[LDA] TaWMoP3 (P3m1, no. 156): E_form = -0.77 eV per atom
[LDA] TaSi (Cmmm, no. 65): average volume per atom = 15.1 Å³ per atom
[PBE+D3(BJ)] ZrSSe (P3m1, no. 156): crystal density = 4.879 g/cc, average distance from each atom to its closest neighbor = 2.595 Å, a = 3.680 Å, c-axis lattice parameter = 5.868 Å, avg. NN distance at the Zr site (6 neighbors) = 2.618 Å
[LDA] CoNi3SiPb3 (Pm, no. 6) (remark: doubtful: it includes the strain energy of another functional's geometry): E_form = 0.06 eV per atom
[GGA-PBEsol] ordered In0.75Al0.25Sb0.5As0.5 (C2, no. 5), (100) in-plane biaxial strain of +1.6%, no out-of-plane cell relaxation: strain energy = 4.343 meV/atom, direction-averaged in-plane stress σip (positive for tension) = 1.682 GPa
[GLLB-SC] wurtzite SnC (P63mc), +1.5% biaxial strain in the (0001) plane, other dimensions held: electron effective mass m* = 0.07 mₑ
[rigid-ion Morse (force field)] GeSi3O8 (C2/m), -2.4% biaxial strain in the (001) plane, other dimensions held: wavenumber of the lowest-lying optical phonon at the Brillouin zone centre (negative if imaginary) = 241.8 cm^-1
[WC] ordered Mg0.5Zn0.5O (Cm, no. 8), ordered, space group Cm, 56% unlike pairs: E_form = -2.12 eV per atom
[GGA-PBEsol] TiSi (Cmmm, no. 65), -1% [010] uniaxial strain: wavenumber of the lowest-lying optical phonon at the Brillouin zone centre (negative if imaginary) = 152.6 cm^-1
[GLLB-SC] ordered In0.25Ga0.75Se (Cm, no. 8), (100) plane strained biaxially by -1.6%: calculated smallest direct gap = 1.913 eV
[MS2] ordered Si0.5Ge0.5 (R-3m, no. 166): wavenumber of the lowest-lying optical phonon at the Brillouin zone centre (negative if imaginary) = 86.85 cm^-1
[r²SCAN] PbSnO2Se (I4mm, no. 107): density of states N(E) averaged over approximately EF ± 0.2 eV = 0.376 states/eV per atom
[GGA-PBEsol] LiAg2BN2 (I4/mmm, no. 139): density of states N(E) averaged over approximately EF ± 0.2 eV = 0.201 states/eV per atom
[PET-OMat-S (machine-learned potential)] Hg2SSe (Pmn21): average volume per atom = 28.9 Å³ per atom
[HSE06] Pb4Se3S (Pm-3m): calculated smallest direct gap = 0.845 eV
[PBE+D3(BJ)] NaAg4Sn2 (R-3m, no. 166): density of states N(E) averaged over approximately EF ± 0.2 eV = 0.387 states/eV per atom